Calculated properties

1. CoNiInSb [Pmma]: PBEsol density of states within about 0.2 eV of the Fermi level 0.752 states/eV per atom, spin polarisation near the Fermi level -38.84 %, largest spin moment on one atom 0.720 μB, shear modulus (Hill average) 48.82 GPa, Young's modulus (Hill average) 129.7 GPa, Poisson's ratio (Hill average) 0.329